First-principles data

compound  symmetry  case  functional  result
InAl$_{2}$BP$_{4}$  R3m  in the InAl$_{2}$BAs$_{4}$ lattice  HSE06  calculated smallest direct gap 0.871 eV
rubidium lithium fluoride (RbLiF$_{2}$)  C2/c  ε_[100] = +2.4%, uniaxial  HSE06@PBE  calculated band gap 8.58 eV